Computed values

Calculations on Sc3Ru2Ge in #123 with DFT (r2SCAN) yield an electron occupation of the 3d subshell per scandium atom of 1.9, a centroid of the occupied Sc 3d PDOS (EF = 0) of -2.06 eV, an electron occupation of the 4d subshell per ruthenium atom of 7.5, a centroid of the occupied Ru 4d PDOS (EF = 0) of -2.00 eV, an electron occupation of the 4s subshell per germanium atom of 1.4 and a centroid of the occupied Ge 4s PDOS (EF = 0) of -8.94 eV.
With DFT (r2SCAN), we obtain for MgCoPt2 in #123 an electron occupation of the 3d subshell per cobalt atom of 7.6, a centroid of the occupied Co 3d PDOS (EF = 0) of -2.69 eV, an electron occupation of the 5d subshell per platinum atom of 9.2 and a centroid of the occupied Pt 5d PDOS (EF = 0) of -3.49 eV.
Calculations on C17H11N5O2 in P-1 with r²SCAN+rVV10 yield an electron occupation of the 2p subshell per carbon atom of 2.7, a centre of gravity of the occupied C 2p states with respect to the top of the valence band of -5.15 eV, an electron occupation of the 1s subshell per hydrogen atom of 0.7, a centre of gravity of the occupied H 1s states with respect to the top of the valence band of -6.06 eV, an electron occupation of the 2p subshell per oxygen atom of 4.4 and a centre of gravity of the occupied O 2p states with respect to the top of the valence band of -3.87 eV.
Calculations on MgAg3Zn in #15 with DFT (r2SCAN) yield an electron occupation of the 4d subshell per silver atom of 9.9, a centroid of the occupied Ag 4d PDOS (EF = 0) of -5.24 eV, an electron occupation of the 3d subshell per zinc atom of 10 and a centroid of the occupied Zn 3d PDOS (EF = 0) of -7.67 eV.
With DFT (r2SCAN), we obtain for LiSrY2(BO3)3 in #150 an electron occupation of the 4d subshell per yttrium atom of 1.1, a centre of gravity of the occupied Y 4d states with respect to the top of the valence band of -2.98 eV, an electron occupation of the 2p subshell per boron atom of 1.0, a centre of gravity of the occupied B 2p states with respect to the top of the valence band of -4.01 eV, an electron occupation of the 2p subshell per oxygen atom of 5.0 and a centre of gravity of the occupied O 2p states with respect to the top of the valence band of -2.40 eV.
Calculations on Tl2CaThSe4 in #10 with r²SCAN+rVV10 yield an electron occupation of the 6s subshell per thallium atom of 1.9, a centre of gravity of the occupied Tl 6s states with respect to the top of the valence band of -4.64 eV, an electron occupation of the 6p subshell per thallium atom of 0.9, an electron occupation of the 6d subshell per thorium atom of 2.3, an electron occupation of the 5f subshell per thorium atom of 0.6 and a centre of gravity of the occupied Th 5f states with respect to the top of the valence band of -1.69 eV.
Calculations on CaLaTi2O6 in #7 with r²SCAN+U yield an electron occupation of the 5d subshell per lanthanum atom of 1.2, a centre of gravity of the occupied La 5d states with respect to the top of the valence band of -5.60 eV, an electron occupation of the 4f subshell per lanthanum atom of 0.2, a centre of gravity of the occupied La 4f states with respect to the top of the valence band of -4.49 eV, an electron occupation of the 3d subshell per titanium atom of 2.0 and a centre of gravity of the occupied Ti 3d states with respect to the top of the valence band of -4.97 eV.
With DFT (r2SCAN), we obtain for ZnInP in #166 an electron occupation of the 3d subshell per zinc atom of 10, a centroid of the occupied Zn 3d PDOS (EF = 0) of -7.94 eV, an electron occupation of the 5s subshell per indium atom of 1.4, a centroid of the occupied In 5s PDOS (EF = 0) of -4.64 eV, an electron occupation of the 5p subshell per indium atom of 1.5 and an electron occupation of the 3p subshell per phosphorus atom of 4.4.
With DFT (r2SCAN), we obtain for TiCo4Ga in #216 an electron occupation of the 3d subshell per titanium atom of 2.9, a centroid of the occupied Ti 3d PDOS (EF = 0) of -2.33 eV, an electron occupation of the 3d subshell per cobalt atom of 7.8, a centroid of the occupied Co 3d PDOS (EF = 0) of -2.94 eV, an electron occupation of the 4s subshell per gallium atom of 1.3 and a centroid of the occupied Ga 4s PDOS (EF = 0) of -7.67 eV.
With DFT (r2SCAN), we obtain for Ca2AgAu4Ge3 in P-4m2 an electron occupation of the 4d subshell per silver atom of 9.9, a centroid of the occupied Ag 4d PDOS (EF = 0) of -4.78 eV, an electron occupation of the 5d subshell per gold atom of 9.7, a centroid of the occupied Au 5d PDOS (EF = 0) of -5.09 eV, an electron occupation of the 4s subshell per germanium atom of 1.7 and a centroid of the occupied Ge 4s PDOS (EF = 0) of -8.70 eV.
With DFT (r2SCAN), we obtain for Li2Pb3US6 in #12 an electron occupation of the 6s subshell per lead atom of 1.9, a centre of gravity of the occupied Pb 6s states with respect to the top of the valence band of -7.43 eV, an electron occupation of the 6p subshell per lead atom of 1.5, an electron occupation of the 6d subshell per uranium atom of 2.4, an electron occupation of the 5f subshell per uranium atom of 2.9 and a centre of gravity of the occupied U 5f states with respect to the top of the valence band of -0.74 eV.
Calculations on BaNi4P2 in #166 with DFT (r2SCAN) yield an electron occupation of the 5p subshell per barium atom of 6.0, a centroid of the occupied Ba 5p PDOS (EF = 0) of -13.68 eV, an electron occupation of the 3d subshell per nickel atom of 8.9, a centroid of the occupied Ni 3d PDOS (EF = 0) of -2.12 eV, an electron occupation of the 3p subshell per phosphorus atom of 4.1 and a centroid of the occupied P 3p PDOS (EF = 0) of -4.57 eV.